Computed values

With PET-OMat-S (machine-learned potential), we obtain for sulfur-site arsenic in NiRh2S4 [I41/amd] (on 1 of 16 sublattice sites) a substitution energy E_sub of 0.56 eV.
Calculations on CsCuCdS2 [Cmme] with evGW0@r2SCAN yield a calculated Eg of 3.43 eV.
Calculations on tricalcium tungstate [R-3] with r²SCAN yield an a-axis lattice constant of 9.358 Å and a c-axis length of 10.97 Å.
With PET-OMAD-S (machine-learned potential), we obtain for a neutral aluminum vacancy defect (site 1 of 3) in Ti4AgAl5 [P4/mmm] (40-site supercell, all Δμ = 0 relative to the elemental phases) a formation enthalpy of 2.86 eV.
Calculations on the EuNiSi2(001) surface [Cmcm] (d_slab = 4.0 Å) with GGA-PBEsol (remark: not the ground state) yield a γ_surf of 1.52 J/m².
With r2SCAN+SOC, we obtain for lanthanum-site calcium in La2CuAl6Si4 [R-3m] (on 1 of 8 sublattice sites) a density of electronic states g(E) within roughly 0.4 eV on either side of the Fermi level of 0.249 states/eV per atom.
With r²SCAN, we obtain for the RbSbO2(001) surface [C2/c] (d_slab = 4.7 Å) an ionisation energy of 4.57 eV.
With HSE06, we obtain for the Ti2PtAl3(100) surface [Cmmm] (d_slab = 9.5 Å) a density of electronic states g(E) within roughly 0.2 eV on either side of the Fermi level of 0.392 states/eV per atom.
With r²SCAN, we obtain for a thin (100)-oriented layer of Pd8Ag (slab thickness ca. 8 Å, Miller indices {110} in the underlying cubic lattice, Co substitution at the outermost Pd positions) a magnetic moment of 0.88 μB/atom.
Calculations on the Cd2ZnS2Te(11-20) surface [P3m1] (d_slab = 8.3 Å) with GGA-PBEsol yield an ionisation energy of 5.45 eV.
Calculations on LaGaTeS [Pm] with GGA-PBEsol yield an average volume per atom of 25.0 A^3/atom.
Calculations on vanadium-site molybdenum (8-fold site) in V5CAs3 [P63/mcm] (on 1 of 20 sublattice sites) with GGA-PBEsol yield a density of electronic states g(E) within roughly 0.4 eV on either side of the Fermi level of 0.854 states/eV per atom.
With HSEsol, we obtain for a neutral germanium vacancy defect (site 1 of 3) in Ge3Sb2SeTe5 [Cm] (periodic cell with 33 atoms) a density of electronic states g(E) within roughly 0.4 eV on either side of the Fermi level of 0.233 states/eV per atom.
With r²SCAN, we obtain for the Ti2Ni2GeSi(010) surface [Pmc21] (d_slab = 14.0 Å) a γ_surf of 2.47 J/m².
With r²SCAN, we obtain for tin-site antimony in Zr5Sn3C [P63/mcm] (on 1 of 12 sublattice sites) an a-axis lattice constant of 8.474 Å, a c-axis length of 5.849 Å, a mean dopant-site bond length (CN = 13) of 3.212 Å and a lattice volume change on a per-atom basis of -0.180 %.
Calculations on the Rb3CrH6(110) surface [Fm-3m] (d_slab = 6.2 Å) with HISS yield a calculated Eg of 3.97 eV.